Calculated properties

Q: What does DFT-r2SCAN give for monoclinic Eu<sub>2</sub>YbSbO<sub>6</sub> (P2<sub>1</sub>/c, monoclinic)?
A: The nearest-neighbour Sb–O distance is 1.99 Å, the nearest-neighbour Yb–O distance is 2.25 Å and the nearest-neighbour Eu–O distance is 2.44 Å.

Task: estimate the r²SCAN+rVV10 result for CaY2Se2S2 (P2/m).
Answer: nearest-neighbour Y–S distance 2.70 Å, nearest-neighbour Ca–S distance 2.80 Å and nearest-neighbour Y–Se distance 2.86 Å